Computed values

| compound | symmetry | case | theory | remark | result |
|---|---|---|---|---|---|
| amorphous SiO<sub>2</sub> with 4.1 OH/nm² | - | reaction C5H9O2* + H* → tBuCOOH at a full inhibitor layer of pivalic acid (bound by tBuCOOH + OH* → C5H9O2* + H2O; 2.8 per nm²), supercell area of 1.45 nm² | transition-state theory on r2SCAN+rVV10 | this method missed its lab check on layers' densities and losses; one patch of a glass that a learned potential made; the slab has a lower form; with estimated vibrations | E<sub>a</sub> for desorption of the gaseous product (Arrhenius, 250 °C) 0.73 eV; lg(A/s⁻¹), desorption of the gaseous product, T = 250 °C 16.9; log10[k<sub>des</sub>(product) (s⁻¹)] at 250 °C 9.9 |
| F-covered monoclinic ZrO<sub>2</sub>(-111), 18.0 F atoms/nm² | - | ligand transfer F* + BCl3 → Cl* + BFCl2, which hands Cl to a top Zr atom (originally bonded to 5 F and 3 O), cell area 1.33 nm² | ωB97M-V//r2SCAN+rVV10 | r2SCAN+rVV10 missed its lab check on barriers; a higher saddle may lie on the way; the starting site has a lower form; the surface is metastable, as it has a lower form | activation energy from the adsorbed state 0.40 eV; transition-state energy vs. reactants at infinite separation -0.09 eV; reverse barrier height referenced to an intermediate 0.17 eV |
| the reaction Al(CH3CH(CH2)CH3)F2* → Al(CH3CH(CH2)CH3)F* + F* on Al/Co-terminated CoAl(110) | - | - | rev-vdW-DF2 | - | d<sub>TS</sub>(Al-F), breaking bond 2.69 angstrom; TS imaginary mode frequency with a frozen slab (absolute value) 104 1/cm; q<sub>Bader</sub>(ads) at the TS -0.49 e; zero-point energy correction to the forward activation energy 0.01 eV |
| niobium | Im-3m, No. 229 | tensile axis ∥ [110], all other σ<sub>ij</sub> = 0 | DFT (r2SCAN) | the structure may change to another form before the highest stress; past the first instability in r2SCAN | true tensile stress at 30% strain 27.5 GPa; true tensile stress at 32.5% strain 28.2 GPa; true tensile stress at 35% strain 28.4 GPa; true tensile stress at 37.5% strain 28.4 GPa; true tensile stress at 40% strain 28.4 GPa; true tensile stress at 42.5% strain 28.2 GPa |
| BN | F-43m | intrinsic stacking fault on (111), under 2% tensile biaxial strain in the plane, repeated every 48 Å | DFT (r2SCAN) | not checked against measurements; a shift away from the gap comes only from the repetition | calculated decrease in band gap -0.038 eV; valence band edge shift with respect to the perfect crystal -0.006 eV; conduction band minimum relative to that of the pristine bulk 0.032 eV |
| Si(001)-supported HfO<sub>2</sub>/SiO<sub>2</sub> containing La dopants | - | Si dangling bond (backed by two Si and one O) (charge +1; 0.9 Å into the Si from the Si/SiO2 interface at the channel's lower face; nearest its centre are Si at 0.0 Å, O at 1.6 Å and Si at 2.3 Å) in a stack | PBEsol on HSE06 geometries | atoms' shifts narrowly missed their lab check; one small model of the interface | defect-induced initial-state O 1s binding-energy shift for one atom 4.3 Å from the defect center (lower-valued of 2 site types at that distance) 0.31 eV; initial-state O 1s core-level shift (CLS) in binding energy due to the defect for a single atom at 4.3 Å from its centre (higher in value of 2 inequivalent sites there) 0.37 eV |
| IGZO | P2/m, No. 10 | V<sub>O</sub>–V<sub>Ga</sub> center, cation-ordered structure, lowest-energy configuration for each charge state | HSEsol | not checked against measurements | relaxation volume ΔV<sub>rel</sub> of the -1 charge state, Fermi energy at the valence band edge 3.0 Å3; relaxation volume ΔV<sub>rel</sub> of the -1 charge state, Fermi energy at the conduction band edge -0.7 Å3; rate of change of the formation energy with equibiaxial tensile strain in (001), charge -1, Fermi level at the top of the valence band -178 meV/%; dE^f/dε under [100] uniaxial tension, charge state -1, E<sub>F</sub> = E<sub>V</sub> -40 meV/% |
| gas-phase ion-pair formation e⁻ + GaCpMe2 → GaCpMe⁺ + CH3⁻ + e⁻ | - | - | r2SCAN-D4//ωB97X-D3(BJ) | not checked against measurements | 0 K thermochemical threshold energy 8.50 eV |
| aluminum nitride | - | Si<sub>Al</sub>–Ge<sub>Al</sub> center, ground-state configuration in each charge state | hybrid DFT (HSE06) | not checked against measurements | lowest eigenvalue of the elastic dipole tensor in charge state -2, with the Fermi level at the VBM (positive for lattice expansion) 8.9 eV; intermediate principal component of the defect elastic dipole in charge state -2, Fermi energy at the valence-band maximum, positive for a defect that expands the host 15.7 eV; largest eigenvalue of the defect force-dipole tensor at charge -2, with the Fermi level at the valence band edge (positive when the defect expands the lattice) 22.1 eV |
| gaseous [V(NCO)4]2 | - | - | r2SCAN-D4//PBE0-D3(BJ) | a ground state's spin is unsure | broken-symmetry singlet–triplet energy difference, E(BS singlet) − E(triplet) 0.9 kJ/mol |
| gaseous CuBr2 | - | name: copper dibromide | binary-encounter-Bethe (BEB) theory on Hartree-Fock orbitals with an ωB97M-V threshold | not checked against measurements; Hartree-Fock's electronic state may differ from DFT's | peak electron-impact TICS 11.0 Å²; E(σ<sub>max</sub>) for electron-impact ionization 64 eV |
| non-crystalline GeO<sub>2</sub> | - | reaction Ge-O + HF → Ge-F + H-O of one molecule with one Ge-O bond, at one 1.76 Å bond picked as typical, with the attacked Ge bonded to O at 1.74, O at 1.76, O at 1.76 and O at 1.77 Å, and the leaving O to 2 Ge at an angle of 126° to the bond | PBE0-D3(BJ) on r2SCAN+rVV10 geometries | the same calculation in r2SCAN+rVV10 missed its lab check on reaction energies; a learned potential made the glass; the attacked bond doesn't fully break | energy of reaction from the separated gas molecule and glass, negative when energetically favored 0.19 eV |
| bare Cu(111) versus dried amorphous SiO2, with strained, exposed Si and 1.4 free OH per nm² | - | initial uptake of (cyclopentadienyl)tris(dimethylamido)hafnium with no inhibitor, p<sub>precursor</sub> = 10 Pa | transition-state theory on optB88-vdW//r2SCAN+rVV10 (no better than guessing on published processes) | r2SCAN+rVV10 missed its lab check on sticking probabilities; first steps on ideal surfaces, not a film's selectivity; one patch of a glass that a learned potential made; the slab has a lower form; this approach missed its lab check on selectivity; uptake on Cu(111) may be too high; uptake on dried SiO2 may be too high | log10 of the uptake rate on Cu(111) over that on dried SiO2 (150 °C) -0.1; log10 of the uptake rate on Cu(111) over that on dried SiO2 (250 °C) -0.8; log10 of the uptake rate on Cu(111) over that on dried SiO2 (350 °C) -1.6 |
| CH<sub>2</sub>CCH adsorbate on Cu(111) | - | - | rev-vdW-DF2 | - | d(C_ads–Cu_surf), shortest 2.10 angstrom; largest C-H bond length inside the adsorbate 1.10 angstrom; max. C-C bond length (adsorbate) 1.37 angstrom |
| gas-phase reaction SiCl3(CH2CH2CH3) + cyclo[NHSiH2NHSiH2] → SiCl2(CH2CH2CH3)(NHSiH2NHSiH2Cl) | - | second reactant: a molecular model of a silazane ring of two Si; surface modeled: silicon nitride | ωB97X-D3(BJ) | a structure keeps a stray imaginary mode | ΔS of reaction at 1 bar and 298 K -158.3 J/(mol K); ZPE correction to ΔH<sub>rxn</sub> 6.7 kJ/mol |
| orthorhombic (Pca2_1) Hf<sub>0.5</sub>Zr<sub>0.5</sub>O<sub>2</sub>(111) ferroelectric capacitor with Ru(0001) electrodes at zero bias | - | 6 cation planes thick, ordered alloy, hcp Ru strained to fit the film, abrupt single-domain model, polarization counted from cubic fluorite, with Si in place of all the outermost cations at its top interface, polarized away from the top interface | PBEsol on r2SCAN+rVV10 geometries | not checked against measurements; the film became distorted at an interface | ΔΦ<sub>Bn</sub> (top interface, vs. stoichiometric interface) -0.15 eV |
| planar-constrained hexagonal h-AlN with 16.7% of the cations replaced by B | - | wz (0001) in-plane lattice, ε<sub>∥</sub> = 0%, 1 SQS, Al<sub>40</sub>B<sub>8</sub>N<sub>48</sub> | DFT (r2SCAN) | not checked against measurements | energy relative to the wurtzite film 358.9 meV per formula unit |
| titanium trialuminide | I4/mmm, No. 139 | Si<sub>Al</sub>, lowest-energy inequivalent site, rich limits bounded by the elemental phases or spontaneous vacancy formation, competing compounds not considered | DFT (r2SCAN) | not checked against measurements | solution energy of Si under Ti-rich conditions, relative to bulk Si -0.73 eV; solution energy of Si under Al-rich conditions, relative to bulk Si -0.15 eV |
| BF3 adsorbed on a free monolayer of MoS2, with one top S in 16 missing | - | coverage 0.72 per nm², intact | r2SCAN+rVV10 | not checked against measurements | E<sub>ad</sub> (negative values indicate attraction to the surface) -0.26 eV |
| ordered Hf<sub>0.5</sub>Zr<sub>0.5</sub>O<sub>2</sub> | P-1, No. 2 | Br<sub>O</sub>, ordered alloy, Wyckoff position 2i with 1 Hf, 2 Zr and 1 O neighbors at an average distance of 2.20 Å | DFT (r2SCAN) | - | minimum Br–Zr interatomic distance in charge state 0 2.50 angstrom; Br off-site displacement, q = 0 0.81 angstrom |
| gas-phase dissociative electron attachment e⁻ + Si(SiMe3)Cl2 → SiCl2 + SiMe3⁻ | - | - | PBE0-D3(BJ)//ωB97X-D3(BJ) | not checked against measurements | 0 K thermochemical threshold energy 1.23 eV |
| Rh (111) surface, no adsorbates | - | etch step Cl2(g) → 2 Cl (each on 3 Rh) (Cl2 breaking its Cl-Cl bond), cell area 0.99 nm² | rev-vdW-DF2//r2SCAN+rVV10 | not checked against measurements; its electronic state is in doubt; r2SCAN+rVV10's magnetism here may be an artefact | ΔE<sub>rxn</sub> (separated reactants → product) -4.27 eV |
| Ge-Si bond oxidation in an aqueous medium with H<sub>2</sub>O<sub>2</sub> as the oxidizing agent (SiGe represented by a Ge(SiH<sub>3</sub>)(OH)<sub>2</sub>-SiH<sub>3</sub> cluster) | - | with 6 extra water molecules treated explicitly, 1 mol L⁻¹ etchant, oxidation via a multistep mechanism | ωB97M-V/SMD//B3LYP-D4 | this method missed its lab check; no saddle was found, so a constrained structure stands in for it | ΔE(TS2, Ge–Si cleavage) relative to separated reactants 0.6 kJ/mol |
| pristine CoSi<sub>2</sub>(111) terminated by a complete Si–Co–Si triple layer | - | Cl atom (in Cl2W; bonded to W, and to Si of the surface) of reacted WCl5 (split into Cl2W (on Co and Si), 2 × Cl (on Si) and Cl (on Co and Si)), adsorbate coverage of 0.91 per nm² | r2SCAN on r2SCAN+rVV10 geometries | other products may be lower | net Bader charge of the chlorine atom in the ground state -0.66 e; Bader charge on Cl in the core-hole state, including the charge of the hole -0.07 e; screening electrons gained by the adsorbate with the core hole (Bader count, which overstates charge transfer) 0.65 |